| Compound | System | Functional | Remark | Result |
|---|---|---|---|---|
| monoclinic ZrO2, space group P21/c, doped with scandium (6.25% of cation sites) and containing 1.56% compensating oxygen vacancies | in-plane lattice fixed to the polar phase's (001) plane at +1% biaxial strain, most stable orientation of this phase, one Zr30Sc2O63 special quasirandom structure | r2SCAN+rVV10 | - | mean BEC of Sc 3.90 e; mean BEC of Zr 5.26 e; mean BEC of O -2.63 e |
| Sc/Mo co-substituted Pca2₁ ZrO2 (Sc on 6.25% of cation sites, Mo on 3.12% of cation sites) | zero pressure, one Zr29Sc2MoO64 SQS | r2SCAN+rVV10 | - | mean BEC of Sc 4.10 e; mean BEC of Zr 5.39 e; mean BEC of Mo 6.44 e; mean BEC of O -2.67 e |
| polar o-ZrO2 with 18.8% of the cations replaced by Sc and 4.69% of the O sites left vacant as compensation | zero pressure, one Zr26Sc6O61 SQS | r2SCAN+rVV10 | a more distorted form of the stress-free polar phase is lower | mean BEC of Sc 3.89 e; mean BEC of Zr 5.30 e; mean BEC of O -2.64 e |
| polar o-HfO2 with 6.25% of the cations replaced by Sc and 1.56% of the O sites left vacant as compensation | (111) film, in-plane biaxial strain +2%, a single quasi-random Hf30Sc2O63 configuration | r2SCAN+rVV10 | - | mean BEC of Sc 3.90 e; mean BEC of Hf 5.17 e; mean BEC of O -2.59 e |
| monoclinic HfO2, space group P21/c, doped with scandium (18.8% of cation sites) and containing 4.69% compensating oxygen vacancies | zero pressure, one Hf26Sc6O61 SQS | r2SCAN+rVV10 | - | mean BEC of Sc 3.87 e; mean BEC of Hf 5.03 e; mean BEC of O -2.52 e |
| polar orthorhombic (Pca21) Hf0.5Zr0.5O2 with Sc on 6.25% of the cation sites and compensating vacancies on 1.56% of the O sites | (111) film at -3% biaxial strain, one quasi-random Hf15Zr15Sc2O63 cell | r2SCAN+rVV10 | - | mean BEC of Sc 3.94 e; mean BEC of Hf 5.21 e; mean BEC of Zr 5.31 e; mean BEC of O -2.63 e |
| monoclinic Hf0.5Zr0.5O2, space group P21/c, doped with scandium (18.8% of cation sites) and containing 4.69% compensating oxygen vacancies | zero pressure, one Hf13Zr13Sc6O61 SQS | r2SCAN+rVV10 | - | mean BEC of Sc 3.86 e; mean BEC of Hf 5.09 e; mean BEC of Zr 5.16 e; mean BEC of O -2.56 e |
| Sc/Nb co-substituted Pca2₁ HfO2 (Sc on 12.5% of cation sites, Nb on 12.5% of cation sites) | zero pressure, one Hf24Sc4Nb4O64 SQS | r2SCAN+rVV10 | - | mean BEC of Sc 4.03 e; mean BEC of Hf 5.26 e; mean BEC of Nb 6.20 e; mean BEC of O -2.61 e |
| tetragonal (P42/nmc) ZrO2:Sc with Sc at a cation-site fraction of 6.25% and compensating V_O at an O-site fraction of 1.56% | zero pressure, one Zr30Sc2O63 SQS | r2SCAN+rVV10 | - | mean BEC of Sc 3.98 e; mean BEC of Zr 5.42 e; mean BEC of O -2.71 e |
| Sc/P co-substituted Pca2₁ Hf0.5Zr0.5O2 (Sc on 3.12% of cation sites, P on 3.12% of cation sites) | zero pressure, one Hf15Zr15ScPO64 SQS | r2SCAN+rVV10 | - | mean BEC of Sc 4.00 e; mean BEC of Hf 5.23 e; mean BEC of Zr 5.32 e; mean BEC of P 4.13 e; mean BEC of O -2.60 e |
| monoclinic (P21/c) ZrO2 with Sc on 3.12% of the cation sites and Cl on 1.56% of the anion sites | stress-free, one quasi-random Zr31ScO63Cl cell | r2SCAN+rVV10 | - | mean BEC of Sc 3.86 e; mean BEC of Zr 5.30 e; mean BEC of O -2.65 e; mean BEC of Cl -1.17 e |
| polar Pca2₁ phase of ZrO2 with 12.5 cat.% Sc and F on 6.25% of anion sites | zero pressure, one Zr28Sc4O60F4 SQS | r2SCAN+rVV10 | - | mean BEC of Sc 3.98 e; mean BEC of Zr 5.30 e; mean BEC of O -2.64 e; mean BEC of F -1.53 e |